Simulation summary

Compound & Space group & Theory & Formation energy [eV per atom] \\
\hline
WN2 & P63/mmc & r²SCAN & -0.36 \\
KAcS2 & P4/mmm & r²SCAN+rVV10 & -1.99 \\
Pb2ZrTiO6 & I4mm & r²SCAN & -2.61 \\
calcium yttrium telluride Ca$_{3}$YTe$_{4}$ & P4/mmm & r²SCAN & -1.81 \\
zinc-blende BeSe & - & r²SCAN & -0.94 \\
sodium indium telluride NaInTe$_{2}$ & R-3m & r²SCAN & -0.71 \\
Bi4S & R-3m & r²SCAN & 0.14 \\
Ge$_{7}$Te$_{8}$ & Fm-3m & r²SCAN & 0.02 \\
BeWO4 & I41/amd & r²SCAN & -2.44 \\
SbB$_{3}$O$_{6}$ & C2 & r²SCAN & -2.29 \\
bismuth manganese titanium oxide BiMnTiO$_{5}$ & Pbam & r²SCAN+U & -2.30 \\
ZnInGaGeAs$_{4}$ & I-4 & HSE06 & -0.30 \\
lithium nickel gallium germanide Li$_{2}$Ni$_{9}$Ga$_{6}$Ge$_{2}$ & R-3m & r²SCAN & -0.35 \\
titanium vanadium carbide TiV$_{4}$C$_{5}$ & R-3m & r²SCAN & -0.63 \\
Sr$_{5}$Mg$_{4}$NiMn$_{6}$Pt$_{4}$O$_{30}$ & C2/m & r²SCAN & -2.11 \\
platinum telluride PtTe & R-3m & r²SCAN+D4 & -0.34 \\